First-principles data

amorphous-phase HfSiO4, reaction Si-O + CH3OH → Si-OCH3 + H-O of one molecule with one Si-O bond, at one 1.62 Å bond picked for a low transition state, with the attacked Si bonded to 4 O, and the leaving O to 1 Si and 2 Hf at angles of 93° and 171° to the bond
functional: r²SCAN+rVV10
remark: a learned potential made the glass; other bonds change too
ZPE correction to the energy of the reactant complex (relative to the isolated molecule and pristine glass): 0.13 eV

amorphous-phase Ta3N5, reaction Ta-N + NH3 → Ta-NH2 + H-N of one molecule with one Ta-N bond, at one 2.2 Å bond picked for a low transition state and for a low product, with the attacked Ta bonded to 6 N, and the leaving N to 3 Ta at angles of 94° and 172° to the bond
functional: r²SCAN+rVV10
remark: a learned potential made the glass; other bonds change too
ZPE correction to the energy of the reactant complex (relative to the isolated molecule and pristine glass): 0.11 eV

amorphous-phase SrTiO3, reaction Ti-O + H2 → Ti-H + H-O of one molecule with one Ti-O bond, at one 1.84 Å bond picked for a low product, with the attacked Ti bonded to 5 O, and the leaving O to 1 Ti and 4 Sr at angles of 89°, 95°, 105° and 159° to the bond
functional: r²SCAN+rVV10
remark: a learned potential made the glass; other bonds change too
ZPE correction to the energy of the reactant complex (relative to the isolated molecule and pristine glass): 0.18 eV

amorphous-phase Al2SiO5, reaction Al-O + NH3 → Al-NH2 + H-O of one molecule with one Al-O bond, at one 1.7 Å bond picked for a low transition state, with the attacked Al bonded to 4 O, and the leaving O to 2 Al at an angle of 126° to the bond
functional: r²SCAN+rVV10
remark: a learned potential made the glass; other bonds change too
ZPE correction to the energy of the reactant complex (relative to the isolated molecule and pristine glass): 0.17 eV